Calculated properties

## BeHgMgTe3 (Imm2)
DFT-PBEsol results
remark: without LO-TO splitting
highest-frequency Γ mode without LO–TO splitting: 431 cm^-1

## Al$_4$P$_3$As (R$\bar{3}$m)
DFT (r2SCAN) results
remark: without LO-TO splitting
highest-frequency Γ mode without LO–TO splitting: 376 cm^-1